Calculations on H at the Mo(001)/TiN(001) coincidence interface (area per solute 0.79 nm², supercell with 8:9 surface cells, rotation angle 45°, in-plane strains in TiN of -0.7% and -0.7%) with r²SCAN (remark: not checked against measurements; an idealized interface, with no sites tried inside the TiN) yield an interstitial-solute segregation energy to the Mo fracture surface from bulk molybdenum (negative for favorable segregation) of -1.37 eV.
With r²SCAN, we obtain for H located at the Σ7 (321)[-111] symmetrical tilt grain boundary in body-centred cubic Mo (solute coverage of one atom per 0.93 nm²) (remark: not checked against measurements) a FS segregation energy with the solute in its most stable site on either fracture surface, interstitial site in bulk Mo as zero (negative = bound) of -1.48 eV.